r²SCAN predicts that Ho3GaO6 in Cmc21 has a phonon cutoff frequency of 692 cm⁻¹, a frequency of the highest longitudinal optical (LO) mode at the Γ point of 692 cm⁻¹, a phonon band center of 330 cm⁻¹, a Debye characteristic temperature from the first moment of the phonon spectrum of 633 K, a widest gap in the phonon density of states of 23 cm⁻¹ and a zero-point energy of 61.4 meV atom⁻¹. r²SCAN predicts that Cu2ZnSiTe2S2 in C2 has a phonon cutoff frequency of 476 cm⁻¹, a frequency of the highest longitudinal optical (LO) mode at the Γ point of 476 cm⁻¹, a phonon band center of 186 cm⁻¹, a Debye characteristic temperature from the first moment of the phonon spectrum of 357 K, a widest gap in the phonon density of states of 68 cm⁻¹ and a zero-point energy of 34.6 meV atom⁻¹. r²SCAN predicts that Ho2CoIn8 in P4/mmm has a phonon cutoff frequency of 201 cm⁻¹, a phonon band center of 109 cm⁻¹, a Debye characteristic temperature from the first moment of the phonon spectrum of 209 K, a widest gap in the phonon density of states of 0 cm⁻¹, a zero-point energy of 20.2 meV atom⁻¹ and a specific isochoric heat capacity cv at T = 298 K of 0.205 J/(g K). r²SCAN gives Ba3CaSn2 in Ibam a phonon cutoff frequency of 193 cm⁻¹, a phonon band center of 86 cm⁻¹, a Debye characteristic temperature from the first moment of the phonon spectrum of 164 K, a widest gap in the phonon density of states of 0 cm⁻¹, a zero-point energy of 15.9 meV atom⁻¹ and a specific isochoric heat capacity cv at T = 298 K of 0.213 J/(g K). r2SCAN+rVV10 gives Sr2ZnAsP in Cmc21 a phonon cutoff frequency of 279 cm⁻¹, a frequency of the highest longitudinal optical (LO) mode at the Γ point of 278 cm⁻¹, a phonon band center of 147 cm⁻¹, a Debye characteristic temperature from the first moment of the phonon spectrum of 282 K, a widest gap in the phonon density of states of 0 cm⁻¹ and a zero-point energy of 27.3 meV atom⁻¹. r2SCAN+U predicts that NiAu2GeO4 in P2/m (remark: may be too low, without LO-TO splitting) has a phonon cutoff frequency of 722 cm⁻¹. r2SCAN+rVV10 predicts that La3In5S12 in Ia-3d has a phonon cutoff frequency of 374 cm⁻¹, a phonon band center of 185 cm⁻¹, a Debye characteristic temperature from the first moment of the phonon spectrum of 355 K, a widest gap in the phonon density of states of 10 cm⁻¹, a zero-point energy of 34.4 meV atom⁻¹ and a specific isochoric heat capacity cv at T = 298 K of 0.335 J/(g K). r²SCAN predicts that BaBiAsO6 in P312 has a phonon cutoff frequency of 663 cm⁻¹, a phonon band center of 353 cm⁻¹, a Debye characteristic temperature from the first moment of the phonon spectrum of 677 K, a widest gap in the phonon density of states of 45 cm⁻¹, a zero-point energy of 65.6 meV atom⁻¹ and a specific isochoric heat capacity cv at T = 298 K of 0.330 J/(g K).